Computed values

cubic AlNi (Pm3̄m, cubic), Ni_{Al} defect by r2SCAN + defect scattering theory (remark: not checked against measurements) -> residual resistivity in the dilute limit 3.65 μΩ cm per at.%
the gas-phase reaction Li(tfac) → Li + tfac, tfac: trifluoroacetylacetonato by a collision-limit estimate on r2SCAN-D4//PBE0-D3(BJ) (remark: not checked against measurements) -> log10 of an upper bound on the high-pressure rate constant in s⁻¹ (200 °C) -37.0, log10 of an upper bound on the high-pressure rate constant in s⁻¹ (300 °C) -27.5, log10 of an upper bound on the high-pressure rate constant in s⁻¹ (400 °C) -20.9
loss of one H atom from adsorbed NH₂ to the Ru(0001) surface, leaving NH* and H* by r2SCAN+rVV10//rev-vdW-DF2 (remark: the same calculation in rev-vdW-DF2 missed its lab check) -> activation barrier from the adsorbed reactant 0.69 eV
gas-phase reaction Sn(dmap)2 + H2O → Sn(OH)(dmap) + Hdmap, dmap: 1-dimethylamino-2-propoxo by transition-state theory on CCSD(T)//PBE0-D3(BJ) (remark: not checked against measurements; the saddle lies below the separated products; the barrier from the reactants' complex may be much higher) -> log10 of the rate per molecule in s⁻¹ under 100 Pa of the co-reactant (200 °C) -2.3, log10 of the rate per molecule in s⁻¹ under 100 Pa of the co-reactant (300 °C) -1.6, log10 of the rate per molecule in s⁻¹ under 100 Pa of the co-reactant (400 °C) -1.0
gaseous C2F5Cl, name: chloropentafluoroethane by r2SCAN-D4//ωB97X-D3(BJ) (remark: this method's mean absolute error is over its lab check's limit) -> vertical ionization energy 12.37 eV
bixbyite In₂O₃ (Ia3̄, cubic), Mo_{In} defect, on the In site with 6 O neighbours at a mean 2.19 Å, net spin 0 μB at charge +3 and 1 μB at charge +2 by DD-r2SCAN + one-dimensional multiphonon theory with HSE06 coupling (remark: from an extrapolated curve; other routes probably dominate; such values missed their lab check badly, and real capture can be far faster) -> direct multiphonon capture cross-section at 300 K (electron capture at charge +3) 2.6e-16 cm²
Pd atom at an interstitial site inside a suspended 2H-MoS₂ monolayer by HSE06 (remark: a further charge may be stable) -> most stable charge with Fermi level in mid gap 0.00 e, highest stable charge 1 e, lowest stable charge -1 e
bond-breaking step that turns adsorbed Ti(NH)Cl₂ into adsorbed TiNCl₂ plus hydrogen adatom on N/Ti-terminated TiN(100) by rev-vdW-DF2 (remark: this method missed its lab check) -> activation barrier from the adsorbed reactant 1.20 eV
TMS-functionalized SiO₂(101) (α-cristobalite, 2.4 OTMS and 2.4 OH per nm²), band of the antisymmetric deformation of CH3 bonded to Si (24 modes per cell), 1.6 nm² cell by r2SCAN+rVV10 (remark: such values missed their lab check in r2SCAN+rVV10; one of several forms of this termination) -> harmonic wavenumber of the band's lowest mode 1424 cm-1, harmonic wavenumber of the band's highest mode 1470 cm-1
cubic SeZn, B_{Se} defect by r2SCAN with HSE06 band edges -> zero phonon line (electron capture at charge 0) 1.33 eV, relaxation energy (electron capture at charge 0) 1.19 eV, mean phonon energy (electron capture at charge 0) 16 meV, lower bound on the Huang Rhys factor (electron capture at charge 0) 75.6, classical barrier to nonradiative capture (electron capture at charge 0) 0.00 eV
P-doped amorphous SiO2 (PSG) with eight Si atoms for every P atom (simulation cell Si₃₂P₄O₇₄), reaction Si-O + H2 → Si-H + H-O of one molecule with one Si-O bond, at one 1.63 Å bond picked as typical, with the attacked Si bonded to 4 O, and the leaving O to 2 Si at an angle of 130° to the bond by r2SCAN+rVV10 (remark: the glass is a bond-switching model) -> zero-point correction to the energy of the molecule beside the bond before it reacts (relative to the free gas and the empty glass) 0.02 eV, zero-point correction to the transition-state energy (relative to the free gas and the empty glass) 0.09 eV, zero-point correction to the reaction energy (from the free gas and the empty glass) 0.24 eV
orthorhombic Hf₅In₄Rh₂ (Pbam, orthorhombic), r2SCAN structure, axes c < a < b by r2SCAN + Boltzmann transport with a constant relaxation time (remark: this method missed its lab check on Hall coefficients for a constant mean free path; the mean Hall coefficient's sign depends on the scattering that is assumed; may not be converged; so anisotropic that a polycrystal's value can lie far from the mean) -> ordinary weak-field Hall coefficient at 295 K (negative if electron-like) (field along a) -2.53 ×10⁻¹⁰ m³/C, ordinary weak-field Hall coefficient at 295 K (negative if electron-like) (field along b) -1.57 ×10⁻¹⁰ m³/C, ordinary weak-field Hall coefficient at 295 K (negative if electron-like) (field along c) 6.78 ×10⁻¹⁰ m³/C, ordinary weak-field Hall coefficient at 295 K (negative if electron-like) (averaged over directions) 0.893 ×10⁻¹⁰ m³/C
amorphous In-Ga oxide (In:Ga = 1:2), Ga atom (neighbours O at 1.84, 1.85 and 1.87 Å; nearest metal Ga at 2.75 Å; 1.77 Å from the defect) with the most spin in its sphere at an O vacancy (charge +1; the missing O was bonded to 2 In and 2 Ga; nearest metals Ga at 1.8 Å, In at 2.1 Å, In at 2.2 Å, Ga at 2.5 Å and Ga at 3.8 Å) by HSE06 on r2SCAN geometries (remark: not checked against measurements; a learned potential made the glass; this method's Ga and In couplings were 30 to 70% too small in two measured radicals; the isotropic part lacks core polarization; this form is never the stable one in HSE06) -> isotropic ⁶⁹Ga hyperfine coupling 1497 MHz, principal ⁶⁹Ga hyperfine value (smallest in size) 1431 MHz, principal ⁶⁹Ga hyperfine value (middle in size) 1437 MHz, principal ⁶⁹Ga hyperfine value (largest in size) 1624 MHz
diamond cubic Si (Fd3̄m, cubic), Cᵢ-Hᵢ pair, charge -1, C1 symmetry, atom: the defect's H, with 1 C as neighbours by r2SCAN -> single-atom (Einstein) wavenumber (stiffest axis, with all other atoms held) 2820 cm-1, single-atom (Einstein) wavenumber (middle axis, with all other atoms held) 1050 cm-1, single-atom (Einstein) wavenumber (softest axis, with all other atoms held) 925 cm-1
the reaction Ir(EtCp)(cod)* → Ir(cyclo[C(CHCH3)CHCHCHCH])(cod)* + H* on Ir(111) precovered with 5.0 O per nm², 1.61 nm² cell, cod: 1,5-cyclooctadiene by RPBE//rev-vdW-DF2 -> activation barrier from the adsorbed reactant 1.44 eV, energy of the transition state less that on the clean surface, both relative to the gas 0.16 eV
1-dimethylamino-2-propanol adsorbed on hydroxylated α-Al2O3(0001), with 15.3 bridging OH per nm², coverage 0.73 per nm², intact by r2SCAN+rVV10 (remark: not checked against measurements) -> adsorption energy (negative if bound) -1.04 eV
unsupported 8-cation-layer HfO₂ (112) slab cleaved from the tetragonal P42/nmc phase, indexed on a 3.6 × 3.6 × 5.2 Å cell, bare by r2SCAN on r2SCAN+rVV10 geometries (remark: not checked against measurements; it may have no barrier to the lower form; only metastable) -> surface energy (mean of both faces) 1.8 J/m², energy relative to the bulk monoclinic (P21/c) phase 667.9 meV per cation, magnitude of the difference between its faces' vacuum levels 0.03 eV
initial complex of TiF₄ with Al(CH₃)₂Cl on the gas-phase ligand-exchange pathway to TiClF₃ + Al(CH₃)₂F, singlet by ωB97X-D3(BJ) -> Al-F distance (bond that the reaction forms) 1.76 Å, Al-F Mayer bond order (bond that the reaction forms) 0.67
neutral loss of TiHCl₂ from rearranged gaseous TiH₂Cl₂⁺ yielding H⁺ by ωB97M-V//ωB97X-D3(BJ) (remark: not checked against measurements; unsure, as CCSD(T) disagrees) -> dissociation energy at 0 K 7.75 eV
Σ35 (513)[11-2] symmetric tilt grain boundary in bcc W by r2SCAN (remark: this method missed its lab check) -> grain boundary energy 2.92 J/m², excess volume per area 0.36 Å
an isolated pair of neutral Na and Ti atoms, lowest electronic state found, head-on collision, by centre-of-mass energy by scalar-relativistic r2SCAN (remark: not checked against measurements) -> distance of closest approach (at 1000 eV) 0.4103 Å, distance of closest approach (at 3000 eV) 0.254 Å
Ni(iPr-dad)2 adsorbed on Ni-terminated δ-Ni2Si(100) (axes b < a < c), iPr-dad: 1,4-diisopropyl-1,4-diazabutadiene by detailed balance with unit sticking on r2SCAN+rVV10//rev-vdW-DF2 (remark: the same calculation in rev-vdW-DF2 missed its lab check on binding energies; may include the slab's own magnetism) -> log10 of the desorption rate constant in s⁻¹ (200 °C) -10.8, log10 of the desorption rate constant in s⁻¹ (300 °C) -5.4, log10 of the desorption rate constant in s⁻¹ (400 °C) -1.6
gas-phase dissociative ionization e⁻ + Ti(vinyl)(OMe)3 → Ti(vinyl)(OMe)2 + OCH3⁺ (rearranged) + 2 e⁻ by r2SCAN-D4//ωB97X-D3(BJ) (remark: not checked against measurements) -> thermochemical threshold energy at 0 K 11.78 eV
uncovered Pt(111) surface, reaction Hf(NMe2)4 → Hf(NMe2)3* + NMe2* (dissociative adsorption), 1.07 nm² cell by RPBE//r2SCAN+rVV10 (remark: not checked against measurements; its electronic state is in doubt) -> adsorption energy before reaction (negative if bound) -0.20 eV, reaction energy (from the separated reactants to the product) 0.83 eV, reaction energy (from the separated reactants to the product, at the best site found) 0.21 eV
unimolecular decomposition of the free SiH₂ClBr cation to Br + SiH₂Cl⁺ by ωB97M-V//ωB97X-D3(BJ) (remark: not checked against measurements) -> dissociation energy at 0 K 1.06 eV
isolated Ru adatom on Co(0001) with 25% Ga in the top layer by RPBE (remark: the added element's arrangement is assumed) -> distance to the nearest Co atom (at its lowest site) 2.38 Å, height above the clean surface's outermost atom (at its lowest site) 1.43 Å, Bader charge (at its lowest site) -0.12 e, magnitude of its Hirshfeld spin moment (at its lowest site) 2.19 μB
gaseous Ti(SH)2⁻, doublet, anion of: bis(sulfanyl)titanium by ωB97X-D3(BJ) (remark: a ground state's spin is unsure) -> Hirshfeld charge on the Ti atom -0.20 e, Hirshfeld charge on each sulfanyl ligand -0.40 e, Hirshfeld spin population on the Ti atom 1.02, Hirshfeld spin population on each sulfanyl ligand -0.01
gaseous ZrH2Cl⁻, triplet, anion of: chlorodihydridozirconium by ωB97X-D3(BJ) (remark: a ground state's spin is unsure) -> Zr-H distance (center to ligand) 1.959 Å, Zr-Cl distance 2.456 Å, Cl-Zr-H angle 126 degrees, H-Zr-H angle 107 degrees
elementary step RuHCl(CO)₃(ads) + H(ads) → RuCl(CO)₃(ads) + H₂(ads) on the Al-terminated (100) surface of RuAl by harmonic transition-state theory on RPBE//rev-vdW-DF2 -> log10 of the forward rate constant in s⁻¹ (200 °C, per site at unit coverages) -1.6, log10 of the forward rate constant in s⁻¹ (300 °C, per site at unit coverages) 0.8, log10 of the forward rate constant in s⁻¹ (400 °C, per site at unit coverages) 2.6, log10 of the backward rate constant in s⁻¹ (300 °C, per site at unit coverages) 2.3
the reaction CHOH* → HCO* + H* on Mo(111) by rev-vdW-DF2 -> O-H distance in the transition state (breaking bond) 1.33 Å, magnitude of the transition state's imaginary frequency (rigid slab) 1358 cm-1, net Bader charge on the adsorbate in the transition state -1.06 e, zero-point correction to the forward barrier -0.20 eV
amorphous solid Rh₈₀B₂₀, melt-quenched by r2SCAN on PBEsol geometries (remark: a learned potential made the glass) -> density of states at the Fermi level 1.1 states/(eV atom)
+2 charge state of a peroxide created by self-trapping of holes in a-In-Zn-O (In-to-Zn ratio of 2 to 1), on atoms within a few Å of an O site at the top of the valence band, originally bonded to Zn at 1.89 Å, Zn at 1.90 Å, Zn at 1.94 Å, Zn at 2.02 Å, Fermi level at the conduction band minimum, against the perfect film by HSE06 (remark: a learned potential made the glass; not checked against measurements, and a related check on crystals missed; one site in one model) -> formation energy (charge +2) 2.23 eV